Simulation summary

1. B4P2AsSb (Amm2), at 5 GPa: r2SCAN meta-GGA mean atomic volume 13 Å3/atom
2. SnSc2P (#63): HISS calculated Eg 0.0 eV
3. GeZr2S3Se3 (#156), (10-10)-plane biaxial strain: +0.75%: rVV10 strain energy 0.557 meV/atom, average in-plane stress (tensile positive) 0.511 GPa
4. SnSTe (#24): PBEsol+D3 (remark: doubtful: it relaxed to a cell whose proportions differ from the given one's by over 8%) mean atomic volume 31 Å3/atom
5. CuAuAgSbSe4 (#16): r2SCAN meta-GGA mean density of states in a window of roughly ±0.2 eV centred on EF 0.792 states/eV per atom
6. AlGa3Se2S2 (Pm): HSE06+D3 mean atomic volume 24 Å3/atom
7. SnLa2MgO6 (#148), +1.6% uniaxial deformation along [0001]: HISS mean atomic volume 13 Å3/atom
8. Al3B2As5 (#44): HSE06 hybrid DFT (remark: without LO-TO splitting) highest phonon wavenumber at q = 0 (without LO–TO splitting) 618 cm^-1
9. W3Ti (Pmm2): r2SCAN meta-GGA λ 0.591, electron mean free path at 300 K 2.686 nm
10. PbBaTe2 (#166): GLLB-SC electron effective mass m* 0.25 m₀
11. Al2V (#191): r2SCAN meta-GGA (remark: without LO-TO splitting) highest phonon wavenumber at q = 0 (without LO–TO splitting) 414 cm^-1
12. WPtRh (P4/nmm): HISS mean density of states in a window of roughly ±0.2 eV centred on EF 0.486 states/eV per atom, G_VRH 117.3 GPa, Hill-averaged Young's modulus 311.9 GPa, C11 582.4 GPa, C12 124.1 GPa, C13 213.0 GPa
13. BaSeCl (#71): SevenNet-0 (machine-learned potential) mean atomic volume 35 Å3/atom
14. SnAuIn (#216), at the lattice parameters of InNiSn: HSE06 hybrid DFT calculated Eg 0.0 eV
15. Zr4Ge2CN (#164), at the lattice parameters of Zr4Sn2CN: r2SCAN+SOC mean density of states in a window of roughly ±0.2 eV centred on EF 0.381 states/eV per atom
16. Zr2TaSi3C6 (#156): r2SCAN meta-GGA E_form -0.1 eV/atom
17. Hf2SiN (#194): r2SCAN meta-GGA (remark: without LO-TO splitting) highest phonon wavenumber at q = 0 (without LO–TO splitting) 522 cm^-1
18. NaCl-type CdSe, at 2 GPa: SCAN calculated Eg 0.0 eV; vs measured: CdSe (phase not stated) at ambient pressure: band gap 1.74 eV (direct, approximate)
19. Cr3V2 (#139), (110)-plane biaxial strain: +0.5%: MS0 mean density of states in a window of roughly ±0.2 eV centred on EF 0.663 states/eV per atom, strain energy 0.680 meV/atom, average in-plane stress (tensile positive) 1.698 GPa
20. CuNi2Nb (#123): DFT (PBEsol) E_form 0.0 eV/atom
21. PdPtZr2Si2 (#187): PET-OMAD-S (machine-learned potential) lowest optical phonon frequency at Γ (imaginary shown as negative) -132.4 cm^-1
22. TiMgLi2Se4 (#82): DFT-LDA E_form -1.1 eV/atom
23. Mn8B3C (P422): PET-OMat-S (machine-learned potential) E_form -0.3 eV/atom
24. RbYRuH6 (F-43m): DFT (PBEsol) lowest optical phonon frequency at Γ (imaginary shown as negative) 75.05 cm^-1, ε∞ (isotropic average) 5.490, direction-averaged n(0) 2.343, ne − no 0.000
25. TiGeO4 (#119), (110)-plane biaxial strain: -2.4%: SevenNet-l3i5 (machine-learned potential) lowest optical phonon frequency at Γ (imaginary shown as negative) 157.7 cm^-1
26. V5NbC2N4 (Amm2): MACE-MPA-0 (machine-learned potential) (remark: without LO-TO splitting) highest phonon wavenumber at q = 0 (without LO–TO splitting) 670 cm^-1
27. Ga2InN2As (#44), (001)-plane biaxial strain: +0.75%: r2SCAN meta-GGA mean density of states in a window of roughly ±0.2 eV centred on EF 0.098 states/eV per atom, strain energy 0.806 meV/atom, average in-plane stress (tensile positive) 1.071 GPa
28. Ti4CN2 (#139): r2SCAN meta-GGA electron-phonon resistivity at 300 K 39 uOhm cm
29. Si2CN4 (#41), -2.4% uniaxial deformation along [100]: r2SCAN+rVV10 strain energy 3.279 meV/atom, longitudinal stress in uniaxial tension (+) or compression (−) -3.337 GPa
30. Li6TePo2 (Immm): r2SCAN meta-GGA (remark: doubtful) electron effective mass m* 0.35 m₀
31. YBaF5 (#123), (001)-plane biaxial strain: -0.75%: HSE06 hybrid DFT calculated direct band gap 8.768 eV
32. LiNaCsP (#160): DFT (PBEsol) (remark: doubtful: the gap is so narrow that the bands may be crossed or inverted) calculated Eg 0.1 eV